First-principles data

| Compound | Symmetry | Case | Method | DOS near EF (about ±0.2 eV) [states/eV per atom] |
|---|---|---|---|---|
| Sc5Sb4S(110) surface | I4/mmm | 8.6 Å thick | DFT-PBEsol | 0.328 |